When NiCo2IrGe4 [Pm] is calculated with MACE-MPA-0 (machine-learned potential), the arithmetic mean of the Voigt and Reuss shear moduli is 62.91 GPa, the Hill Young's modulus EH is 164.8 GPa, the νH is 0.310, the polycrystalline longitudinal sound velocity is 4.849 km s⁻¹, the transverse acoustic velocity vT in polycrystalline form is 2.546 km s⁻¹ and the Debye temperature from elastic constants is 350.9 K. We ran PET-OMat-S (machine-learned potential) on B3AlSb4 [Amm2] and found that its arithmetic mean of the Voigt and Reuss shear moduli is 47.47 GPa, its Hill Young's modulus EH is 117.4 GPa, its νH is 0.237, its theoretical Vickers hardness (Hv, empirical model) is 7.167 GPa, its polycrystalline longitudinal sound velocity is 5.090 km s⁻¹ and its transverse acoustic velocity vT in polycrystalline form is 2.988 km s⁻¹. When Al4PtCo2 [Imm2] is calculated with EAM (force field) (remark: doubtful: it relaxed to a cell whose proportions differ from the given one's by over 8%), the arithmetic mean of the Voigt and Reuss shear moduli is 48.68 GPa, the Hill Young's modulus EH is 128.8 GPa, the νH is 0.323, the polycrystalline longitudinal sound velocity is 5.181 km s⁻¹, the transverse acoustic velocity vT in polycrystalline form is 2.651 km s⁻¹ and the Debye temperature from elastic constants is 363.3 K. When Ni15Fe4Mn [P4/mmm] is calculated with PET-OMat-S (machine-learned potential), the arithmetic mean of the Voigt and Reuss shear moduli is 94.40 GPa, the Hill Young's modulus EH is 238.0 GPa, the C11 is 240.6 GPa, the C12 is 127.2 GPa, the C13 is 128.3 GPa and the C33 is 240.6 GPa. When ordered Zr0.5Ti0.5PtSi [R3m] is calculated with SevenNet-0+D3(BJ) (machine-learned potential), the arithmetic mean of the Voigt and Reuss shear moduli is 21.25 GPa, the Hill Young's modulus EH is 61.20 GPa, the C11 is 197.1 GPa, the C12 is 154.4 GPa, the C13 is 155.4 GPa and the C33 is 198.3 GPa. We ran r²SCAN on Ru2MoNb3 [P4/mmm] and found that its arithmetic mean of the Voigt and Reuss shear moduli is 80.76 GPa, its Hill Young's modulus EH is 217.9 GPa, its C11 is 347.1 GPa, its C12 is 203.2 GPa, its C13 is 171.3 GPa and its C33 is 382.9 GPa. When HfNbCrN3 [C2/m] is calculated with PET-OMat-S (machine-learned potential) (remark: not the ground state), the arithmetic mean of the Voigt and Reuss shear moduli is 96.38 GPa, the Hill Young's modulus EH is 256.4 GPa, the highest Γ-point phonon frequency of the simulation cell is 630.6 cm^-1, the relative energy vs. Imm2 ordering is -7.205 meV/atom, the νH is 0.330 and the polycrystalline longitudinal sound velocity is 6.326 km s⁻¹. We ran PET-OMat-S (machine-learned potential) on HgGeSe [P2_1/m] (remark: doubtful: it relaxed to a cell whose proportions differ from the given one's by over 8%) and found that its arithmetic mean of the Voigt and Reuss shear moduli is 7.12 GPa, its Hill Young's modulus EH is 18.25 GPa, its νH is 0.281, its polycrystalline longitudinal sound velocity is 1.847 km s⁻¹, its transverse acoustic velocity vT in polycrystalline form is 1.020 km s⁻¹ and its Debye temperature from elastic constants is 110.8 K. When Ga7NAs6 [R3m] is calculated with PET-OMat-S (machine-learned potential), the arithmetic mean of the Voigt and Reuss shear moduli is 28.99 GPa, the Hill Young's modulus EH is 75.33 GPa, the C11 is 95.76 GPa, the C12 is 55.50 GPa, the C13 is 30.34 GPa and the C33 is 139.7 GPa. When Zn2LaSrSi2 [C2/m] is calculated with PET-OMat-S (machine-learned potential), the arithmetic mean of the Voigt and Reuss shear moduli is 46.12 GPa, the Hill Young's modulus EH is 110.8 GPa, the highest Γ-point phonon frequency of the simulation cell is 312.6 cm^-1, the relative energy vs. P-3m1 ordering is 15.50 meV/atom, the νH is 0.201 and the polycrystalline longitudinal sound velocity is 5.012 km s⁻¹. When ordered Mg0.6Zn0.4Se0.4Te0.6 [Imm2] is calculated with GGA-PBEsol, the arithmetic mean of the Voigt and Reuss shear moduli is 15.47 GPa, the Hill Young's modulus EH is 41.70 GPa, the νH is 0.348, the polycrystalline longitudinal sound velocity is 3.906 km s⁻¹ and the transverse acoustic velocity vT in polycrystalline form is 1.887 km s⁻¹. We ran PET-OMAD-S (machine-learned potential) on MgZn3Se3Te [Imm2] and found that its arithmetic mean of the Voigt and Reuss shear moduli is 21.99 GPa, its Hill Young's modulus EH is 58.00 GPa, its νH is 0.319, its polycrystalline longitudinal sound velocity is 4.103 km s⁻¹, its transverse acoustic velocity vT in polycrystalline form is 2.117 km s⁻¹ and its Debye temperature from elastic constants is 242.2 K. When Co5CuMo2 [Amm2] is calculated with MACE-MPA-0 (machine-learned potential), the arithmetic mean of the Voigt and Reuss shear moduli is 114.8 GPa, the Hill Young's modulus EH is 295.5 GPa, the νH is 0.287, the polycrystalline longitudinal sound velocity is 6.292 km s⁻¹, the transverse acoustic velocity vT in polycrystalline form is 3.437 km s⁻¹ and the Debye temperature from elastic constants is 501.9 K. When Co5Pt4 [I4/mmm] is calculated with PET-OMat-S (machine-learned potential), the arithmetic mean of the Voigt and Reuss shear moduli is 93.22 GPa, the Hill Young's modulus EH is 231.8 GPa, the C11 is 293.2 GPa, the C12 is 58.19 GPa, the C13 is 106.8 GPa and the C33 is 225.0 GPa. We ran PET-MAD-S 1.6 (machine-learned potential) on Bi3Zn2Mg2Na [R-3m] and found that its arithmetic mean of the Voigt and Reuss shear moduli is 16.99 GPa, its Hill Young's modulus EH is 42.19 GPa, its C11 is 67.93 GPa, its C12 is 19.71 GPa, its C13 is 10.29 GPa and its C33 is 39.53 GPa. We ran MACE-MPA-0 (machine-learned potential) on Ba2ScTaO6 [P4/mmm] and found that its arithmetic mean of the Voigt and Reuss shear moduli is 90.91 GPa, its Hill Young's modulus EH is 226.1 GPa, its C11 is 290.3 GPa, its C12 is 90.57 GPa, its C13 is 81.45 GPa and its C33 is 242.5 GPa.